First-principles data

Within r2SCAN, Ni4SnY [Cmmm, No. 65] is found to have a density of 8.166 g/cm^3, an average nearest-neighbor distance ⟨dNN⟩ of 2.524 Å, a cell length a of 5.012 Å, a unit cell dimension b of 8.810 Å, a lattice parameter c of 4.075 Å and a ⟨d⟩ from the Sn site to its 8 NNs of 2.572 Å.